orthorhombic Ni<sub>9</sub>FeSn<sub>2</sub> [Immm, orthorhombic] was studied in LDA, where its density of states within about 0.4 eV of the Fermi level equals 1.083 states/eV per atom, its spin polarisation near the Fermi level equals -26.19 % and its largest spin moment on one atom equals 2.946 μB.

tetragonal Mg<sub>2</sub>ZnY<sub>2</sub>Mn [I4mm, tetragonal] was studied in HSE06, where its density of states within about 0.4 eV of the Fermi level equals 0.486 states/eV per atom, its spin polarisation near the Fermi level equals -26.74 % and its largest spin moment on one atom equals 4.602 μB.

orthorhombic Sr<sub>3</sub>Hf<sub>2</sub>TiPt<sub>6</sub> [Cmmm, orthorhombic] was studied in HSE06, where its density of states within about 0.4 eV of the Fermi level equals 0.472 states/eV per atom and its highest zone-centre vibration of the computed cell equals 238.1 cm⁻¹.

Zr2VTa [R-3m] was studied in v2-sregTM (remark: not the ground state), where its density of states within about 0.4 eV of the Fermi level equals 1.518 states/eV per atom and its largest spin moment on one atom equals 1.723 μB.